Simulation summary

Within r2SCAN, Ge on Se's site in MgZn3Se4 [P-43m] (an ordered alloy) (remark: this charge state isn't settled) is found to have a Ge–Se nearest-neighbour bond length for charge +4 of 2.54 Å, a Δr(Ge) from the lattice site, q = +4 of 2.53 Å, a Ge–Zn nearest-neighbour bond length for charge -2 of 2.32 Å and a Δr(Ge) from the lattice site, q = -2 of 0.10 Å.